Calculated properties

WSnSeS3, sheet | HSE12s (remark: doubtful) | work function φ 5.8 eV
NbWTe4, nanosheet | PBEsol | work function φ 5.0 eV
VF3, sheet | HSE06 (remark: doubtful: this k-mesh is coarse for a metal) | work function φ 6.6 eV
NbS2, nanosheet, -1% uniaxial strain in its plane, at right angles to a shortest lattice vector | WC | work function φ 5.3 eV
NbSeTe, nanosheet, on the lattice of MoSeTe | rSCAN (remark: doubtful) | work function φ 5.0 eV
Nb2S3Te, sheet, -0.8% uniaxial strain along a shortest lattice vector | r²SCAN+rVV10 (remark: doubtful) | work function φ 5.9 eV
Mo4Se3Te5, sheet | PBEsol (remark: doubtful) | work function φ 5.0 eV
TaS2, nanosheet | WC | work function φ 6.1 eV
HfZrTaS6, sheet, -1.2% biaxial strain in its plane | r²SCAN (remark: doubtful) | work function φ 5.3 eV
GeSeTe, nanosheet, -1% biaxial strain in its plane | vdW-DF-cx (remark: doubtful) | work function φ 5.2 eV
WMo2ReS8, nanosheet | LDA | work function φ 4.4 eV
MoReS4, nanosheet, +1.5% biaxial strain in its plane | LDA | work function φ 4.5 eV
In2Sb2STe5, nanosheet, on the lattice of Bi2Sb2STe5 | LDA | work function φ 5.1 eV
SnGeBi4Se8, nanosheet, +4% biaxial strain in its plane | r²SCAN+rVV10 (remark: doubtful) | work function φ 5.9 eV
AgF, nanosheet, +2% biaxial strain in its plane | PBEsol | work function φ 7.1 eV
PdNb2Se6, nanosheet, on the lattice of PdNb2S6 | PBEsol | work function φ 5.0 eV
H2CoO2, nanosheet, spins parallel | rev-vdW-DF2 | work function φ 2.2 eV
FeCl2, nanosheet | LDA | work function φ 5.6 eV
FeCoPI, nanosheet, +1% biaxial strain in its plane | PBEsol (remark: doubtful) | work function φ 3.1 eV
TaPtSe2Te2, nanosheet | optB86b-vdW (remark: doubtful) | work function φ 4.5 eV
Ge2S3Te, sheet, -1.6% biaxial strain in its plane | HSE06 | work function φ 5.1 eV